Computed values

[HSE06-D3(BJ)//r²SCAN+rVV10] amorphous Al2O3 with 7.2 OH per nm², inhibitor layer of 1-octanethiol (bound by OctSH + OH* → C8H17S* + H2O), 1.11 nm² cell (remark: r2SCAN+rVV10 missed its lab check on layers' densities and losses; one patch of a glass that a learned potential made; the full layer is unfavourable at 200 °C and 100 Pa; the slab has a lower form): saturation packing density, limited by available sites or by a loss of over 0.7 eV in energy gain relative to the first molecule = 5.4 molecules per nm²
[RPBE//r²SCAN+rVV10] pristine Cu(111), inhibitor layer of acetic acid (bound by AcOH → C2H3O2* + ½ H2), 1.48 nm² periodic slab model (remark: r2SCAN+rVV10 missed its lab check on layers' densities and losses): saturation packing density, limited by available sites or by a loss of over 0.5 eV in energy gain relative to the first molecule = 5.4 molecules per nm²
[rev-vdW-DF2//r²SCAN+rVV10] a-SiO2 (4.1 OH/nm²), inhibitor layer of hexanethiol (bound by HexSH + OH* → C6H13S* + H2O), 1.45 nm² periodic slab model (remark: r2SCAN+rVV10 missed its lab check on layers' densities and losses; one patch of a glass that a learned potential made; the full layer is unfavourable at 200 °C and 100 Pa; the slab has a lower form; this layer may not form): saturation packing density, limited by available sites or by a loss of over 0.7 eV in energy gain relative to the first molecule = 3.4 molecules per nm²
[RPBE//r²SCAN+rVV10] Mo(110)-(2×1)-O (0.5 ML, threefold hollow sites), inhibitor layer of butanethiol (bound by BuSH → C4H9S* + ½ H2), 1.82 nm² periodic slab model (remark: r2SCAN+rVV10 missed its lab check on layers' densities and losses): saturation packing density, limited by available sites or by a loss of over 1.3 eV in energy gain relative to the first molecule = 4.4 molecules per nm²
[r²SCAN+rVV10] pristine W(110), inhibitor layer of trimethoxy(phenyl)silane (bound by SiPh(OMe)3 → SiC9H13O3* + ½ H2), 1.48 nm² periodic slab model (remark: this method missed its lab check on layers' densities and losses; a molecule has in effect broken): saturation packing density, limited by available sites or by a loss of over 2.0 eV in energy gain relative to the first molecule = 1.3 molecules per nm²
[optB88-vdW//r²SCAN+rVV10] a-HfO2 (6.7 OH/nm²), inhibitor layer of butyl(dimethylamino)dimethylsilane (bound by SiMe2(nBu)(NMe2) + H* → SiC6H15* + C2H7N), 1.19 nm² periodic slab model (remark: r2SCAN+rVV10 missed its lab check on layers' densities and losses; one patch of a glass that a learned potential made): saturation packing density, limited by available sites or by a loss of over 0.7 eV in energy gain relative to the first molecule = 2.5 molecules per nm²
[rev-vdW-DF2//r²SCAN+rVV10] TiN(111), with a full layer of O in the places of the next N, and H on one O in three, inhibitor layer of bis(dimethylamino)dimethylsilane (bound by SiMe2(NMe2)2 + H* → SiC4H12N* + C2H7N), 1.62 nm² cell (remark: r2SCAN+rVV10 missed its lab check on layers' densities and losses; sensitive to the site; some protons have moved; this layer may not form): saturation packing density, limited by available sites or by a loss of over 1.3 eV in energy gain relative to the first molecule = 1.8 molecules per nm²
[rev-vdW-DF2//r²SCAN+rVV10] pristine Ru(0001), inhibitor layer of 1,3-dimethylimidazol-2-ylidene (bound by IMe → C5H7N2* + ½ H2), 1.57 nm² periodic slab model (remark: r2SCAN+rVV10 missed its lab check on layers' densities and losses): saturation packing density, limited by available sites or by a loss of over 2.0 eV in energy gain relative to the first molecule = 3.8 molecules per nm²